Formula & Space group & Method & Result \\
\hline
Sc6ZnP2S3 & C2/m & r²SCAN & unscreened plasma energy of free electrons 2.49 eV; least unscreened plasma energy over polarisations 2.19 eV; lowest plasmon 18.06 eV; plasmonic quality −ε1/ε2 at 633 nm 0.15; sunlight absorbed by an opaque piece 52 %; daylight through a 10 nm film 50 % \\
CaFeB & P4/nmm & r2SCAN+rVV10 & unscreened plasma energy of free electrons 2.74 eV; least unscreened plasma energy over polarisations 1.34 eV; lowest plasmon 11.00 eV; sunlight absorbed by an opaque piece 54 %; daylight through a 10 nm film 47 %; width of hyperbolic range 0.00 eV \\